| Crystal | Space group | Case | Theory | Remark | Average inverse relaxation time for phonon-defect scattering at 2 THz (mass term only) [ns⁻¹] | Average inverse relaxation time for phonon-defect scattering at 3 THz (mass term only) [ns⁻¹] | Average inverse relaxation time for phonon-defect scattering at 4 THz (mass term only) [ns⁻¹] | Average inverse relaxation time for phonon-defect scattering at 6 THz (mass term only) [ns⁻¹] | Average inverse relaxation time for phonon-defect scattering at 8 THz (mass term only) [ns⁻¹] | Average inverse relaxation time for phonon-defect scattering at 12 THz (mass term only) [ns⁻¹] |
|---|---|---|---|---|---|---|---|---|---|---|
| 3C-SiC | F-43m | B on C's site, charge -1, no free-carrier scattering, 1e20 defects/cm³ | HSE06 (partly with r2SCAN force constants) + T-matrix and Boltzmann transport | the same calculation in r2SCAN missed its lab check on dopants that give free carriers; the change in the bonds probably reaches beyond the atoms calculated | 0.00012 | 0.00062 | 0.0020 | 0.012 | 0.051 | 0.083 |